At the HSE06 with spin-orbit coupling, on the junction's k-mesh level, Sr₂AlSbO₆ in #87 (donors: 5, acceptors: 5, bias: 0.3) shows a calculated junction material's electronic gap including spin–orbit effects of 4.27 eV.
At the HSE06 with spin-orbit coupling, on the junction's k-mesh level, BiPtSbO6 in P-31c shows a calculated junction material's electronic gap including spin–orbit effects of 2.63 eV.
At the HSE06 with spin-orbit coupling, on the junction's k-mesh level, In₂SeS₂ in #109 shows a calculated junction material's electronic gap including spin–orbit effects of 2.64 eV.
According to HSE06 with spin-orbit coupling, on the junction's k-mesh, strontium trisulfide (SrS₃) in #41 has a calculated junction material's electronic gap including spin–orbit effects of 2.02 eV.